Simulation summary

a search for hops corrected in HSE06 (with a learned potential, which alone relaxed some or all structures) gives cubic Sr3PbO4 in No. 217 (ion: Sr, by: vacancy, directions: 1) a V_Sr hopping barrier E_mig for the easiest percolating pathway at the HSE06 level of 1.31 eV.